2H-aluminum nitride, Zr substitutional on Al neighboring interstitial H (Zr_Al–H_i), charge +1, spin 1/2, about Cs symmetry, nucleus: Al with 4 N at 1.88 to 1.90 Å, 4.06 Å from the atom with the most spin by PBEsol on HSE06 geometries (remark: this charge is never the stable one; the isotropic part lacks core polarization) -> isotropic ²⁷Al hyperfine coupling a 22.0 MHz, axial ²⁷Al hyperfine coupling b (A∥ = a + 2b) 2.23 MHz
reaction of B(CH3)3 with PH3 to form CH3B(CH3)PH2 and CH4 in the gas phase by CCSD(T)//ωB97X-D3(BJ) (remark: the same calculation in ωB97M-V missed its lab check on activation energies) -> activation enthalpy at 298 K (from separated reactants, singlet path) 115.4 kJ/mol
bilayer of GaSe-type GaInS2 (S-Ga-In-S from the bottom) on ZrS2 sliding from AbC AbbA to AbC BccB stacking, site order bottom to top, uppercase = anion, coherently strained layers by r2SCAN+rVV10 (remark: not checked against measurements) -> lattice constant 3.693 Å, biaxial strain of the ZrS2 layer 0.45 %, biaxial strain of the GaSe-type GaInS2 (S-Ga-In-S from the bottom) layer -0.44 %, magnitude of the electrostatic potential step across a lone GaSe-type GaInS2 layer on this lattice 0.424 V, change in the electrostatic potential step (vacuum above minus below) -2.7 mV, switchable 2D polarization (half the magnitude of the change in the vertical dipole per area) 0.012 pC/m
freestanding graphene, one impact of a neutral 50 eV Ar atom, perpendicular impact on a slab at 0 K, lateral offsets of 1.10 and 1.11 Å from two uppermost C atoms, depth positive below the highest host atom and negative above by r2SCAN molecular dynamics (remark: one trajectory, not a mean) -> gain in potential energy (at 0.8 fs) -0.02 eV, gain in potential energy (at 5 fs) 0.38 eV, gain in potential energy (at 9.2 fs) 3.37 eV, gain in potential energy (at 13.5 fs) 13.49 eV, gain in potential energy (at 16.3 fs) 20.89 eV, gain in potential energy (at 19.4 fs) 25.82 eV
amorphous In-Zn oxide (In:Zn = 1:2), O atom (neighbours In at 2.05 Å (which has 4 O), In at 2.20 Å (6 O), In at 2.45 Å (6 O), In at 2.49 Å (6 O); 2.19 Å from the defect) at an O vacancy (charge +2; the missing O was bonded to 2 In and 2 Zn; nearest metals In at 2.2 Å, Zn at 2.2 Å, In at 2.3 Å, Zn at 2.8 Å and Zn at 3.4 Å), 1 eV broadening, energy scale calibrated to ZnO's measured peak by LAK with a full core hole on r2SCAN geometries (remark: not checked against measurements; a learned potential made the glass) -> peak cross-section of the O K-edge absorption (1st of 2 peaks) 1.05 Mb, peak cross-section of the O K-edge absorption (2nd of 2 peaks) 0.68 Mb
orthorhombic Sb2Se3 (Pnma), Pt on Sb's site, on the 4c site with 6 Se neighbours at a mean 2.95 Å by HSE06 hybrid DFT (remark: spin-orbit coupling matters here, and is left out; less sure for a partly filled d or f shell; a charge may not be stable) -> transition level above valence band (-1/-3) 1.29 eV, transition level below conduction band (-1/-3) 0.16 eV
H at an interstitial site in amorphous In-Sn-Zn oxide (In:Sn:Zn = 3:1:2 at. ratio), charge +1, hydroxyl O bonded to Sn at 2.16 Å and In at 2.24 and 2.48 Å, next O at 2.04 Å from H by r2SCAN meta-GGA (remark: a learned potential made the glass; this method's wavenumbers just missed their lab check) -> harmonic O-H stretch wavenumber 3536 cm-1, O-H bond length 0.976 Å, Bader charge of H 0.61 e
amorphous In-Ga oxide (In:Ga = 1:5), O atom (bonded to 3 Ga; 2.76 Å from the defect) at an O vacancy holding one H (charge -1; as H on metal; the missing O was bonded to 3 Ga; nearest metals Ga at 1.8 Å, Ga at 1.8 Å, Ga at 2.6 Å, Ga at 3.4 Å and Ga at 3.5 Å) by LAK on r2SCAN geometries (remark: such values missed their lab check; a learned potential made the glass; metals trap two of the electrons, and in HSE06 such forms are almost never as stable as charge +1; includes a lasting rearrangement of the glass) -> quadrupole coupling C_Q of ¹⁷O 5.14 MHz
a-InGaZnO (In:Ga:Zn = 5:1:6), Zn atom (bonded to 4 O; 2.81 Å from the defect) at an O vacancy (charge +2; the missing O was bonded to 2 In and 2 Zn; nearest metals Zn at 2.1 Å, In at 2.2 Å, In at 2.6 Å, Zn at 2.8 Å and Zn at 3.1 Å) by HSE06 on r2SCAN geometries (remark: such values missed their lab check; a learned potential made the glass) -> quadrupole coupling C_Q of ⁶⁷Zn 44.8 MHz
AlSb (F-43m), interstitial Si, charge +2, no free-carrier scattering, 1e20 defects/cm³ by PBEsol (partly with r2SCAN force constants) + T-matrix and Boltzmann transport (remark: the same calculation in r2SCAN missed its lab check on dopants that give free carriers; the defect's scattering is probably a little low) -> lattice thermal conductivity at 300 K (free paths limited by boundaries to 20 nm) 3.46 W/(m K), lattice thermal conductivity at 300 K (free paths limited by boundaries to 100 nm) 6.70 W/(m K), lattice thermal conductivity at 300 K (free paths limited by boundaries to 1000 nm) 13.2 W/(m K)
gas-phase protolysis TaH3Cp2 + HCl → TaH3CpCl + CpH by transition-state theory with Eckart tunneling on ωB97M-V//ωB97X-D3(BJ) (remark: this method missed its lab check on rates) -> log10 of the reaction probability per collision (100 °C, high-pressure limit) -27.0, log10 of the reaction probability per collision (200 °C, high-pressure limit) -22.0, log10 of the reaction probability per collision (300 °C, high-pressure limit) -18.8, log10 of the reaction probability per collision (400 °C, high-pressure limit) -16.5
amorphous Ga-Zn oxide (Ga:Zn = 1:1), O atom (neighbours Ga at 1.83 Å (which has 4 O), Ga at 1.84 Å (4 O), Ga at 1.93 Å (4 O); 3.35 Å from the defect) at an O vacancy holding one H (charge +1; as H on metal; the missing O was bonded to 1 Ga and 2 Zn; nearest metals Zn at 1.7 Å, Zn at 2.0 Å, Ga at 2.9 Å, Ga at 3.0 Å and Ga at 3.4 Å) by LAK ΔSCF on r2SCAN geometries (remark: not checked against measurements; a learned potential made the glass; without the cell's charged background, about 0.2 eV higher per unit of positive charge) -> core-level O 1s binding-energy shift (relative to its element's mean in the defect-free film) 0.59 eV
free-standing (101) slab of tetragonal (P42/nmc) Hf0.5Zr0.5O2 with 5 cation layers, Miller indices referred to a 3.6 × 3.6 × 5.2 Å cell, alternating Hf and Zr planes, 1 O adsorbed as peroxide per 45 Å² cell on each surface by r2SCAN+rVV10 (remark: not checked against measurements; the bare film is only metastable) -> energy change from the bare film (per O added as a peroxide, taking up O2, negative if favorable) -0.130 eV, change in ionisation energy from the bare film (from the bulk band edge, mean of both faces) 0.61 eV
an extra B atom in amorphous Ti35Al15N50, in one cell, at the most stable site, with nearby atoms N 1.52, Al 2.17, Ti 2.28, Ti 2.45, Ti 2.56, Ti 2.57, Ti 2.67 Å away, without zero-point energy by RPBE on rescaled r2SCAN geometries (remark: not checked against measurements; a most stable site has a host atom moved to another place, and a lower one may have been missed; a learned potential made the glass) -> solution energy at the most stable site (per atom, from α-rhombohedral B) 0.17 eV
IGZO (InGaZnO4) (#10), Si substitutional on Ga neighboring interstitial F (Si_Ga–F_i), ordered cations, spin moment of 1 μB in the +1 charge state and 0 μB in the 0 charge state, with the 0 state in a metastable geometry by HSE06 hybrid DFT (remark: the same atoms are lower as another defect; such values missed their lab check) -> relaxation energy (charge 0, from the geometry of charge +1) 2.04 eV
diffusion of the substitutional Co–Ru-vacancy pair along the Σ3 (111)[1-10] STGB of CsCl-type RuAl by r2SCAN meta-GGA (remark: not checked against measurements) -> migration barrier (along [1-10]) 2.21 eV, migration barrier (along [11-2]) 2.21 eV, migration barrier in the easiest direction minus the bulk's -0.01 eV, migration barrier in the easiest direction minus the bulk's, plus the segregation energy -0.80 eV